formula; symmetry; case; experimental value; functional; remark; result
In6Se3S5; R3m; Cd substituting for In (next to 4 S), 1 in 12; -; r2SCAN+SOC; -; DOS near E_F (about ±0.4 eV) 0.253 states/eV per atom
InBiSb2Te6; Cm; -; -; rVV10; -; DOS near E_F (about ±0.4 eV) 0.214 states/eV per atom
Ti4C3Bi; P63/mmc; Hf substituting for Ti (6-fold site), 3.12% Hf; -; BEEF-vdW; -; DOS near E_F (about ±0.4 eV) 0.507 states/eV per atom
ThSi2-type yttrium disilicide; I4_1/amd; K_{Y}, 25% K; -; r2SCAN; -; DOS near E_F (about ±0.4 eV) 0.340 states/eV per atom
Al2CuTa; P4/mmm; -; -; HSE06; -; DOS near E_F (about ±0.4 eV) 0.191 states/eV per atom
A15 PtV3; -; Mo_{V}, 1 in 24; -; r2SCAN; -; DOS near E_F (about ±0.4 eV) 1.152 states/eV per atom
magnetite (iron(II,III) oxide); Fd-3m; -; ordered moment 3.6 μB (single crystal, for Fe, 298 K, B (octahedral) site, possibly 1.2% Ti, room temperature uncertain); PBEsol; -; "DOS near E_F (about ±0.4 eV) 0.861 states/eV per atom; spin polarisation near the Fermi level -94.03 %; highest spin moment of any atom 3.148 Bohr magnetons"
MnLaSiN; P4/nmm; V_{Si}^{0}, 32-atom cell; -; r2SCAN; -; "DOS near E_F (about ±0.4 eV) 0.436 states/eV per atom; spin polarisation near the Fermi level -24.10 %; net spin magnetisation per cell 19.52 Bohr magnetons; highest spin moment of any atom 3.316 Bohr magnetons"
MnRhCoZn; F-43m; neutral Co-on-Zn antisite, 32-atom cell; -; PBEsol; -; "DOS near E_F (about ±0.4 eV) 1.017 states/eV per atom; spin polarisation near the Fermi level 31.93 %; net spin magnetisation per cell 31.75 Bohr magnetons; highest spin moment of any atom 2.970 Bohr magnetons"
Ti2CoAl; I4/mmm; neutral Al vacancy, 32-atom cell; -; r2SCAN; doubtful: the cells may be in different spin or electronic states, so their differences needn't come from the stated change; "DOS near E_F (about ±0.4 eV) 0.790 states/eV per atom; spin polarisation near the Fermi level 4.64 %; net spin magnetisation per cell 9.827 Bohr magnetons"
Bi3Ga3Zr10; P-62m; Ta_{Zr} (next to 3 Bi, 3 Ga and 2 Zr), 5% Ta; -; PBEsol; -; DOS near E_F (about ±0.4 eV) 0.651 states/eV per atom
U3As4; I-43d; -; ordered moment 1.71 μB (Th3P4 type, for U); r2SCAN; -; "DOS near E_F (about ±0.4 eV) 0.935 states/eV per atom; spin polarisation near the Fermi level 89.53 %; highest spin moment of any atom 2.056 Bohr magnetons"
Nb10Si6C; P-31m; V_{Nb}^{0} (site 3 of 3), 34-atom cell; -; LDA; -; DOS near E_F (about ±0.4 eV) 0.484 states/eV per atom
pyrite copper disulfide; -; -; -; LDA; -; DOS near E_F (about ±0.4 eV) 0.482 states/eV per atom
Nb3Se4; P6_3/m; -; -; WC; -; DOS near E_F (about ±0.4 eV) 0.472 states/eV per atom
Al2PtRu; P4/mmm; Pd_{Pt}, 1 in 8; -; HSE06; -; DOS near E_F (about ±0.4 eV) 0.120 states/eV per atom
W2Ir5Pt; Amm2; neutral Pt vacancy, 32-atom cell; -; HSE06; -; DOS near E_F (about ±0.4 eV) 0.441 states/eV per atom
B11 AuTi; P4/nmm; Pb_{Au}, 1 in 16; -; PBEsol; doubtful: the average over energy may be far from the value at the Fermi level itself, and can even change the other way; DOS near E_F (about ±0.4 eV) 0.596 states/eV per atom
IrBa; P6_3/mmc; -; -; BLYP; -; DOS near E_F (about ±0.4 eV) 1.124 states/eV per atom
SrCu2O3; Cmmm; F substituting for O (3-fold site), 16.7% F; -; vdW-DF-cx; -; DOS near E_F (about ±0.4 eV) 0.329 states/eV per atom
Sn6CuNi; R-3; Pd_{Ni}, 1 in 4; -; HSE12; -; DOS near E_F (about ±0.4 eV) 0.346 states/eV per atom
In2CaGe2; P-3m1; La_{Ca}, 1 in 6; -; WC; -; DOS near E_F (about ±0.4 eV) 0.227 states/eV per atom
HfCu2Rb2Te4; C2/m; As_{Te} (3-fold site), 8.33% As; -; r2SCAN; -; DOS near E_F (about ±0.4 eV) 0.177 states/eV per atom
GaCo3Sc2; P6_3/mmc; -; -; r2SCAN; doubtful: the cells may be in different spin or electronic states, so their differences needn't come from the stated change; "DOS near E_F (about ±0.4 eV) 1.203 states/eV per atom; arithmetic mean of the Voigt and Reuss shear moduli 63.52 GPa; E_Hill 167.5 GPa; single-crystal elastic constant C11 261.0 GPa; single-crystal elastic constant C12 94.97 GPa; single-crystal elastic constant C13 103.0 GPa"
2H-niobium diselenide; P6_3/mmc; Mg_{Nb}, 1 in 8; -; rev-vdW-DF2; -; DOS near E_F (about ±0.4 eV) 0.640 states/eV per atom
Al2NiCoIr2Hf2; P-4m2; -; -; PBEsol; -; "DOS near E_F (about ±0.4 eV) 0.526 states/eV per atom; spin polarisation near the Fermi level 9.88 %; highest spin moment of any atom 1.028 Bohr magnetons"
Zn2Ni4La; I4/mmm; La_{Zn}^{0}, 28-atom cell; -; PBEsol; -; DOS near E_F (about ±0.4 eV) 0.785 states/eV per atom
TiTa2Sr3O9; P-3m1; -; -; PBEsol; -; "DOS near E_F (about ±0.4 eV) 0.215 states/eV per atom; arithmetic mean of the Voigt and Reuss shear moduli 97.83 GPa; E_Hill 250.0 GPa; single-crystal elastic constant C11 310.6 GPa; single-crystal elastic constant C12 114.7 GPa; single-crystal elastic constant C13 137.2 GPa"
Ir4Mg2SrSi4; I-42m; Ge_{Si}, 1 in 12; -; HSE06; -; DOS near E_F (about ±0.4 eV) 0.322 states/eV per atom
RhMnHf2; P4/mmm; Mn_{Rh}^{0}, 32-atom cell; -; OFR2; -; DOS near E_F (about ±0.4 eV) 0.657 states/eV per atom
CrCuCoS4; P222; -; -; LDA+SOC; -; "DOS near E_F (about ±0.4 eV) 0.614 states/eV per atom; highest spin moment of any atom 1.278 Bohr magnetons; largest magnitude of the atomic orbital moment μ_L 0.084 Bohr magnetons"
In2Au3PdCa2; P3m1; V_{Ca}^{0} (14-fold site), 32-atom cell; -; WC; -; DOS near E_F (about ±0.4 eV) 0.435 states/eV per atom